First-principles data

At the PW91 level, RuIr (R-3m, No. 166) shows a volume per atom of 14 Å³/atom.

At the PBEsol level, the (100) surface of Pd2PtCo3O6 (C2/m, No. 12) (film thickness 14.7 Å) shows an electronic DOS in a window of about ±0.2 eV centered on the Fermi energy of 0.441 states/eV per atom.

According to PBE, Ga substituting for Al (next to 9 Al and 3 Mo) in NbMoAl10 (R-3) (1 in 40) has an energy of substitution of 0.3 eV.

According to PBE, the (10-10) surface of D019 MoCo3 (P63/mmc, No. 194) (film thickness 13.3 Å) has a workfunction of 4.6 eV.

At the SevenNet-0 (machine-learned potential) level, a neutral O-site vacancy (VO) (next to 2 Ta) in K2TaNbO6 (P4/mmm, No. 123) (pure-element reservoirs, 30-atom supercell) shows an E_f of 5.1 eV.

According to PET-MAD-S 1.6 (machine-learned potential), Zr2GeSi3N8 (R3m) has a G_Hill of 93.95 GPa, a Young's modulus (Voigt–Reuss–Hill average) of 246.8 GPa, a single-crystal elastic constant C11 of 365.1 GPa, a single-crystal elastic constant C12 of 190.2 GPa, a single-crystal elastic constant C13 of 137.3 GPa and a single-crystal elastic constant C33 of 334.9 GPa.

According to PBE, a neutral O-site vacancy (VO) in zincite (zinc monoxide) (36-atom supercell) has an average nearest-neighbor outward relaxation at the defect site of -0.185 Å and a max. displacement of host atoms of 0.222 Å.

According to MS2, Pd3Zn (P63/mmc, No. 194) (remark: doubtful: it includes the strain energy of another functional's geometry) has a ΔH_f of -0.3 eV atom⁻¹.

According to HSEsol, a neutral H interstitial defect (H(i)) in Al2PAs (P3m1, No. 156) (36-atom supercell) has a computed width of the largest electronic gap close to E_F of 2.153 eV, a computed ε(lowest unoccupied) − ε(highest occupied) of 0.120 eV and a largest atomic spin magnetic moment of 0.051 μ_B.

According to PBE, the (100) surface of CdMnS2 (Pmn21) (6.1 Å film) has a largest atomic spin magnetic moment of 4.064 μ_B.

At the PBE level, the (11-20) surface of CoPd (R-3m) (6.7 Å film) shows a net spin moment of 1.1 μ_B/atom.

At the PBE0@PBE level, Ba4TeS3 (Pm-3m, No. 221) shows a computed E_gap of 3.3 eV.

At the r²SCAN level, the (001) surface of Ag2CO3 (P21/m) (14.8 Å film) shows a specific surface energy of 0.5 J/m².

According to PET-OMat-S (machine-learned potential), the (010) surface of PtPdGe2 (P21/m) (7.3 Å film) has a specific surface energy of 1.0 J/m².

According to PBE+D3(BJ), BiInSe3 (R3m, No. 160) has a lattice parameter a of 4.058 Å, a c of 27.99 Å, a ρ_calc of 6.998 g cm⁻³, a mean NN distance of 2.797 Å and an average layer-to-layer distance of 9.329 Å.

According to PET-OMat-S+D3(BJ) (machine-learned potential), a sheet of CdZnCl4 (P2/m) (1 layer) has a ΔH_f of -1.3 eV atom⁻¹.

According to LDA, SnGe3Si8 (C2, No. 5) (remark: doubtful: it relaxed to a cell whose proportions differ from the given one's by over 8%) has a hole effective mass (harmonic mean over directions) of 0.163 mₑ and an energy relative to the composition-weighted average of GeSi2 and SnSi2 in their I-4m2 forms of 9.190 meV per atom.

According to PBE, FePb2TaO6 (Fm-3m, No. 225) has a lattice parameter a of 8.077 Å, a ρ_calc of 9.419 g cm⁻³, a mean NN distance of 2.176 Å and an average distance from Pb to its 12 nearest neighbors of 2.856 Å.

At the PBE level, the (10-10) surface of TiTaAlC (P-3m1, No. 164) (film thickness 5.3 Å) shows a workfunction of 4.4 eV.

According to PBEsol, Hg2PbSnS4 (Cmmm, No. 65) has a ρ_calc of 7.982 g cm⁻³, a mean NN distance of 2.784 Å, a lattice parameter a of 7.954 Å, a cell parameter along the b axis of 11.23 Å, a c of 3.983 Å and an average distance from Pb to its 6 nearest neighbors of 2.864 Å.

According to LDA, the (100) surface of ZnSiO3 (C2/m) (5.9 Å film) has an E_vac − E_CBM of 4.1 eV.

At the HSE06@PBE level, SbAsO5 (C2/c, No. 15) shows a computed E_gap of 3.5 eV.

At the PBEsol level, the (110) surface of Heusler Ni2MnSn (film thickness 6.3 Å) shows a specific surface energy of 1.5 J/m².

According to PBE+D3(BJ), NbSeTe (P63mc, No. 186) has a volume per atom of 23 Å³/atom.